- rhombohedral AsP3 [R3]: PET-OMat-S (machine-learned potential) GH 25.40 GPa, modulus of elasticity (Hill average) 62.22 GPa, C11 65.41 GPa, C12 17.91 GPa, C13 26.02 GPa, C33 69.27 GPa